Computed values

We ran SCAN on Nb3 O8 Ta1 [P2/m, No. 10] and found that its density of states within about 0.4 eV of the Fermi level is 0.412 states/eV per atom.
When Zr2CN [Imma] is calculated with LDA, the density of states within about 0.4 eV of the Fermi level is 0.249 states/eV per atom.